- Al2Sn(BO3)2F2 [I41/amd, No. 141]: HSE06 hybrid DFT total magnetic moment per atom 0.00 μB per atom
- Ce2NiGe3 [P6/mmm, No. 191]: r2SCAN meta-GGA (remark: the magnetic order is undecided) total magnetic moment per atom 0.34 μB per atom
- ordered Mg0.125Zn0.875NiO2 [R-3m, No. 166]: r²SCAN+U total magnetic moment per atom 0.00 μB per atom
- AlSn7O16 [Immm, No. 71]: r²SCANh (remark: the magnetic order is undecided) total magnetic moment per atom 0.04 μB per atom
- Ta16AlC8As7 [P-6m2, No. 187]: r2SCAN meta-GGA total magnetic moment per atom 0.00 μB per atom
- La2Pd3Sn5 [Ibam, No. 72]: r2SCAN meta-GGA total magnetic moment per atom 0.00 μB per atom
- La2MgO2Se2 [P-4m2, No. 115]: r2SCAN meta-GGA total magnetic moment per atom 0.00 μB per atom
- YHfN2 [R-3m, No. 166]: r2SCAN meta-GGA total magnetic moment per atom 0.00 μB per atom
- δ-Ni2Al3 [P-3m1, No. 164]: r2SCAN meta-GGA total magnetic moment per atom 0.00 μB per atom
- Ir5Sn7 [I4mm, No. 107]: r2SCAN meta-GGA total magnetic moment per atom 0.00 μB per atom
- V6O11 [P-1, No. 2]: r2SCAN meta-GGA total magnetic moment per atom 0.47 μB per atom
- scheelite-type sodium cerium molybdate [I-4, No. 82]: r2SCAN meta-GGA (remark: the magnetic order is undecided) total magnetic moment per atom 0.08 μB per atom
- Ba2Ti5O9 [P4/mmm, No. 123]: r2SCAN meta-GGA (remark: the magnetic order is undecided) total magnetic moment per atom 0.02 μB per atom
- Fe5Al6 [I4/mmm, No. 139]: r2SCAN meta-GGA total magnetic moment per atom 0.00 μB per atom
- silver plumbite [C2/c, No. 15]: r2SCAN meta-GGA total magnetic moment per atom 0.00 μB per atom
- Na3Sr3GaSb4 [P63mc]: HSE06 hybrid DFT total magnetic moment per atom 0.00 μB per atom